Formula & Functional & Remark & Result \\
\hline
amorphous Sn64Zn36 oxide & r2SCAN+rVV10 & a learned potential made the glass & density (d) 6.343 g/cc; Young modulus 117 GPa; average cation coordination number 5.35; average distance between bonded atoms 2.046 Å; E$_{form}$ -1.71 eV atom⁻¹ \\
69ZnO–31SnO$_2$ glass (mol%) & r2SCAN+rVV10 & a learned potential made the glass & density (d) 5.969 g/cc; Young modulus 101 GPa; average cation coordination number 4.75; average distance between bonded atoms 2.021 Å; E$_{form}$ -1.64 eV atom⁻¹ \\
Ge$_{23}$Ga$_{17}$Se$_{60}$ glass & r2SCAN+rVV10 & a learned potential made the glass & density (d) 4.608 g/cc; Young modulus 28.6 GPa; average coordination number 2.95; average distance between bonded atoms 2.426 Å; E$_{form}$ -0.362 eV atom⁻¹ \\
amorphous Nb45Ti28Ge18Si9 oxide & r2SCAN+rVV10 & a learned potential made the glass & density (d) 3.948 g/cc; Young modulus 74.7 GPa; average cation coordination number 5.16; average distance between bonded atoms 1.889 Å; E$_{form}$ -2.77 eV atom⁻¹ \\
Si$_{0.66}$Al$_{0.17}$Y$_{0.17}$O$_{0.75}$N$_{0.72}$ glass & r2SCAN+rVV10 & a learned potential made the glass & density (d) 3.352 g/cc; Young modulus 147 GPa; average cation coordination number 4.45; average distance between bonded atoms 1.886 Å; E$_{form}$ -2.17 eV atom⁻¹ \\
amorphous Hf44Sc31Al25 oxynitride with 28% N & r2SCAN+rVV10 & a learned potential made the glass & density (d) 6.740 g/cc; Young modulus 164 GPa; average cation coordination number 5.58; average distance between bonded atoms 2.071 Å; E$_{form}$ -3.05 eV atom⁻¹ \\
27.7Nb$_2$O$_5$–26.2Al$_2$O$_3$–46.2HfO$_2$ glass (mol%) & r2SCAN+rVV10 & a learned potential made the glass & density (d) 5.688 g/cc; Young modulus 113 GPa; average cation coordination number 5.55; average distance between bonded atoms 1.975 Å; E$_{form}$ -3.21 eV atom⁻¹ \\
Ge$_{34}$As$_{30}$Te$_{36}$ glass & r2SCAN+rVV10 & a learned potential made the glass & density (d) 5.248 g/cc; Young modulus 28.7 GPa; average coordination number 2.99; average distance between bonded atoms 2.593 Å; E$_{form}$ 0.0849 eV atom⁻¹ \\
SiO$_{0.38}$N$_{1.08}$ glass & r2SCAN+rVV10 & a learned potential made the glass & density (d) 2.927 g/cc; Young modulus 211 GPa; average cation coordination number 4.02; average distance between bonded atoms 1.719 Å; E$_{form}$ -1.47 eV atom⁻¹ \\
glassy Co$_{67}$Y$_{19}$Zr$_{14}$ & r2SCAN & a learned potential made the glass & density (d) 7.125 g/cc; average distance between bonded atoms 2.808 Å; E$_{form}$ -0.0181 eV atom⁻¹ \\
As$_{27}$Ge$_{22}$Se$_{42}$Te$_9$ glass & r2SCAN+rVV10 & a learned potential made the glass & density (d) 4.608 g/cc; Young modulus 21.3 GPa; average coordination number 2.72; average distance between bonded atoms 2.456 Å; E$_{form}$ -0.0734 eV atom⁻¹ \\
La$_{0.55}$Al$_{0.31}$Hf$_{0.14}$O$_{0.92}$N$_{0.433}$ glass & r2SCAN+rVV10 & a learned potential made the glass & density (d) 6.022 g/cc; Young modulus 97.5 GPa; average cation coordination number 5.56; average distance between bonded atoms 2.306 Å; E$_{form}$ -2.87 eV atom⁻¹ \\
Ge$_{34}$Si$_{30}$Te$_{36}$ glass & r2SCAN+rVV10 & a learned potential made the glass & density (d) 4.695 g/cc; Young modulus 45.6 GPa; average coordination number 3.29; average distance between bonded atoms 2.523 Å; E$_{form}$ 0.101 eV atom⁻¹ \\
amorphous Si80P13Ge7 oxide & r2SCAN+rVV10 & a learned potential made the glass & density (d) 2.323 g/cc; Young modulus 61.0 GPa; average cation coordination number 4.02; average distance between bonded atoms 1.620 Å; E$_{form}$ -2.78 eV atom⁻¹ \\
glassy Fe$_{66}$B$_{24}$Ta$_{10}$ & r2SCAN & a learned potential made the glass & density (d) 8.764 g/cc; average coordination number 11.9; average distance between bonded atoms 2.492 Å; E$_{form}$ 0.00404 eV atom⁻¹ \\
41.7In$_2$O$_3$–15.7Ga$_2$O$_3$–28.3ZnO–14.2SnO$_2$ glass (mol%) & r2SCAN+rVV10 & a learned potential made the glass & density (d) 6.404 g/cc; Young modulus 105 GPa; average cation coordination number 5.21; average distance between bonded atoms 2.079 Å; E$_{form}$ -1.80 eV atom⁻¹ \\
amorphous Ge46In6Se48 & r2SCAN+rVV10 & a learned potential made the glass & density (d) 4.925 g/cc; Young modulus 34.4 GPa; average coordination number 3.13; average distance between bonded atoms 2.518 Å; E$_{form}$ -0.160 eV atom⁻¹ \\
55HfO$_2$–45SrO glass (mol%) & r2SCAN+rVV10 & a learned potential made the glass & density (d) 7.065 g/cc; Young modulus 92.4 GPa; average cation coordination number 6.20; average distance between bonded atoms 2.312 Å; E$_{form}$ -3.55 eV atom⁻¹ \\
amorphous Si53Al28Y14Ti5 oxynitride with 36% N & a learned potential & - & mass per unit volume 3.217 g/cc; number density n 80.66 atoms/nm³; average cation coordination number 4.47 \\
40.8Al$_2$O$_3$–39.4SiO$_2$–19.7CaO glass (mol%) & r2SCAN+rVV10 & a learned potential made the glass & density (d) 2.820 g/cc; Young modulus 99.2 GPa; average cation coordination number 4.55; average distance between bonded atoms 1.873 Å; E$_{form}$ -3.16 eV atom⁻¹ \\
amorphous Si64Al21Y15 oxide & a learned potential & - & mass per unit volume 2.739 g/cc; number density n 70.38 atoms/nm³; average cation coordination number 4.386 \\
amorphous Si81Ca19 oxynitride with 40% N & r2SCAN+rVV10 & a learned potential made the glass & density (d) 2.829 g/cc; Young modulus 129 GPa; average cation coordination number 4.44; average distance between bonded atoms 1.900 Å; E$_{form}$ -2.24 eV atom⁻¹ \\
Si$_{0.94}$Sr$_{0.06}$O$_{0.48}$N$_{0.974}$ glass & r2SCAN+rVV10 & a learned potential made the glass & density (d) 2.917 g/cc; Young modulus 165 GPa; average cation coordination number 4.14; average distance between bonded atoms 1.803 Å; E$_{form}$ -1.62 eV atom⁻¹ \\
38.9Al$_2$O$_3$–61.1SiO$_2$ glass (mol%) & a learned potential & - & mass per unit volume 2.541 g/cc; number density n 75.70 atoms/nm³; average cation coordination number 4.183 \\